Computed values

compound	symmetry	case	functional	largest atomic magnetic moment [μB]	net sum of the atomic magnetic moments (per 1-atom cell) [μB]
cobalt metal	Fm-3m, cubic	free-standing 0.2 nm thick (111) film, 1-atomic-layer slab	RPBE on rescaled PBEsol geometries	2.01	2.01